{"compound": "AgAl₃", "space_group": "P-6m2", "method": "PBE", "computed band gap [eV]": 0.00}
{"compound": "ScGe₂SbTe₅", "space_group": "P3m1", "system": "+1.2% equibiaxial strain in (0001)", "method": "GW (G0W0@PBE)", "computed band gap [eV]": 0.55}
{"compound": "Pb3Si", "space_group": "P63mc", "method": "revPBE", "computed band gap [eV]": 0.00}
{"compound": "Al3P2Sb", "space_group": "Imm2", "system": "on the lattice of Ga3P2Sb", "method": "PBE", "computed band gap [eV]": 0.75}
{"compound": "ordered Si₀.₅Ge₀.₅", "space_group": "Imm2", "system": "+1% equibiaxial strain in (010)", "method": "HSE06", "computed band gap [eV]": 1.05, "measured": "Si0.5Ge0.5 (alloy, amorphous): optical gap 1.45 eV (film, hydrogenated a-Si,Ge:H, about 50 at.% Ge, glow discharge, Tauc plot)"}
{"compound": "ZrCoBi", "space_group": "F-43m", "method": "GLLB-SC", "computed band gap [eV]": 1.41}
{"compound": "ruthenium diselenide", "space_group": "Pnnm", "method": "PBEsol", "computed band gap [eV]": 0.61, "measured": "RuSe2 (Pa-3): optical gap 1.0 eV (298 K)"}
{"compound": "manganese tetraboride", "space_group": "Immm", "system": "ferromagnetic (110) planes stacked antiferromagnetically", "method": "PBEsol", "computed band gap [eV]": 0.00}
{"compound": "PtPd₂NiGe₄", "space_group": "Pm", "system": "-4.5% equibiaxial strain in (001)", "method": "PBE", "computed band gap [eV]": 0.00}
{"compound": "beta-germanium(II) telluride", "method": "HSEsol", "computed band gap [eV]": 0.35, "measured": "GeTe (R3m): optical gap 0.8 eV (crystalline, approximate absorption edge, probably Burstein-shifted above the true gap)"}
{"compound": "ordered Sn₀.₅Ge₀.₂₅Si₀.₂₅", "space_group": "R3m", "system": "uniaxial strain ∥ [11-20]: +2.4%, transverse dimensions constant", "method": "PBE", "computed band gap [eV]": 0.00}
{"compound": "zinc blende ZnS", "space_group": "F-43m", "system": "-1% equibiaxial strain in (001)", "method": "HSE06@PBE", "computed band gap [eV]": 3.41, "measured": "unstrained ZnS (sphalerite, F-43m): band gap 3.7 eV (0 K)"}
{"compound": "K₆Cl₅I", "space_group": "Cmmm", "method": "PBEsol", "computed band gap [eV]": 4.51}
{"compound": "Li₂CoTiO₄", "space_group": "P-1", "method": "r2SCAN", "computed band gap [eV]": 0.87}
{"compound": "H₃TeCCl₃", "space_group": "P2₁/c", "system": "[010] axis strained uniaxially by +2%", "method": "HSE06@PBE", "computed band gap [eV]": 3.95}
{"compound": "indium mononitride", "method": "PBEsol0", "computed band gap [eV]": 0.97, "measured": "band gap 0.7 eV (wurtzite, 298 K, approximate)"}